Q: What does r2SCAN+U give for triclinic Bi2MnFeO6 in P1?
A: The second-order elastic constant C24 is -24.3 GPa, the second-order elastic constant C25 is 2.6 GPa, the second-order elastic constant C26 is 12.2 GPa, the second-order elastic constant C34 is -24.2 GPa, the second-order elastic constant C35 is 0.3 GPa and the second-order elastic constant C36 is 8.4 GPa.

Task: estimate the r2SCAN+rVV10 shifted to the HSE06 gap result for tetragonal Cs2ReI2Br4 in I4/mmm.
Answer: ordinary index no at 589 nm (E ⊥ c) 2.14 and c-axis refractive index at 589 nm 2.31